* thermal ALD of Mo on Mo(110) from MoCp2Cl2, then O2, doses: 10 Pa for 2 s then 100 Pa for 10 s, with 5 s purges: a mean-field microkinetic model on optB88-vdW//rev-vdW-DF2 (worse than guessing on published processes) (remark: this model missed its lab check; the precursor already loosens a ligand as it lands; the model has no sink for the precursor's carbon, so any that stays limits growth; saturation is unsure, as dense layers rebuild the surface; no growth of Mo, with solid C favoured; that may be false, as this functional puts deposition too far uphill) net Mo growth per cycle (100 °C) 0.00 atoms/nm², net Mo growth per cycle (200 °C) 0.00 atoms/nm²
* thermal ALD of MoSi2 on Si-terminated hexagonal MoSi2(10-11) from MoH2Cp2, then Si2H6, doses: 10 Pa for 2 s then 100 Pa for 10 s, with 5 s purges: a mean-field microkinetic model on r2SCAN+rVV10//rev-vdW-DF2 (worse than guessing on published processes) (remark: this model missed its lab check; growth from the precursor alone may be false; the model has no sink for the precursor's carbon, so any that stays limits growth; saturation is unsure, as dense layers rebuild the surface; no growth of MoSi2; that may be false, as this functional puts deposition too far uphill) net Mo growth per cycle (100 °C) 0.00 atoms/nm², net Si growth per cycle (100 °C) 0.00 atoms/nm²